Ba2MoO5 in I4mm by DD-r²SCANH → computed band gap 5.99 eV
Fe5CoRh2 in I4/mmm, tetragonal, -2.25% biaxial strain in the (001) plane, other dimensions held by DFT-r2SCAN → computed band gap 0.00 eV
La2Au6Al in P-3m1, trigonal, +0.8% uniaxial strain along [0001] by DFT (LDA) → computed band gap 0.00 eV
RuIrNi3Al5 in P-1, triclinic, P-1 order with 67% unlike pairs by BEEF-vdW → computed band gap 0.00 eV
TlMgBiI6 in P312, trigonal by optB88-vdW → computed band gap 2.23 eV
Cd3S2Te in Cm, monoclinic, +4.5% biaxial strain in the (001) plane, other dimensions held by DFT-HSE06 → computed band gap 1.28 eV
C28H26Pb2 in P-1, triclinic by M08-SO → computed band gap 3.62 eV
Hf2Al in I4/mmm, tetragonal by rev-vdW-DF2 → computed band gap 0.00 eV
Cu4NpO5 in I4/m by PBEsol+SOC (remark: doubtful) → computed band gap 0.00 eV
NaAgTa2N4 in C2, monoclinic, I-4 order by evGW0@r²SCAN → computed band gap 2.78 eV
CdZnS2 in P3m1, trigonal, -2% biaxial strain in the (0001) plane by DFT-PBEsol → computed band gap 1.20 eV
Ni3Pb in Pm-3m, cubic by mBEEF → computed band gap 0.00 eV
SnBrI in Pnma, on the lattice of SnClI by DD-RSH-CAM → computed band gap 2.85 eV
Mg3Be4STe6 in R3m, rhombohedral by DFT-HSE06 → computed band gap 2.52 eV
Mn2Co5Pt in P4mm, tetragonal, +2% biaxial strain in the (110) plane by DFT-r2SCAN → computed band gap 0.00 eV
CsCaBiBr6 in P-31m, trigonal by DFT-HSE06 → computed band gap 1.80 eV
AuBiO2 in C2/m, monoclinic by PBE0 → computed band gap 2.42 eV
CsTlIn2ICl3 in P1, triclinic, P1 order with 45% unlike pairs by DFT-HSE06 → computed band gap 3.23 eV
Na2SeS in P63mc, hexagonal, -0.8% biaxial strain in the (10-10) plane by DFT (LDA) → computed band gap 0.64 eV
IrAl2 in Fm-3m, cubic, +2% uniaxial strain along [111], other dimensions held by DFT-PBEsol → computed band gap 0.00 eV
CdO in P63mc, hexagonal by DFT-HSE06 → computed band gap 1.04 eV; vs experiment: CdO (Fm-3m): optical gap 2.5 eV
TiV3SSe7 in Pm, monoclinic by OFR2 → computed band gap 0.00 eV
Cs5CoSO2 in P4/mmm by PBEsol+SOC → computed band gap 0.56 eV
Hf2InTe4 in P2/m, monoclinic, +3% uniaxial strain along [010], other dimensions held by DFT-HSE06 → computed band gap 0.00 eV
Sn2GeC in P-6m2 by DFT-PBEsol → computed band gap 0.00 eV
Fe2Co2Al3Si in P4/mmm, -1% uniaxial strain along [001] by DFT-PBEsol → computed band gap 0.00 eV
Mg4Cd4S7Se in P3m1, trigonal, on the lattice of Mg4Zn4S7Se by GLLB-SC → computed band gap 3.66 eV
La2Ni3MnSn4 in P-4m2, tetragonal by DFT-HSE06 (remark: not the ground state) → computed band gap 0.00 eV
Ba2RuPdZn in Imm2 by SOGGA11 → computed band gap 0.00 eV
NaAlAs in C2/m, monoclinic, on the lattice of NaInAs by DFT-r2SCAN (remark: doubtful: the gap is so narrow that the bands may be crossed or inverted) → computed band gap 0.06 eV
SiSe2 in P-3m1, trigonal, on the lattice of SiS2 by N12-SX → computed band gap 0.78 eV; vs experiment: unstrained SiSe2 (phase not stated): band gap 2.4 eV
ScPtAgAl in F-43m, cubic by DFT-PBEsol → computed band gap 0.00 eV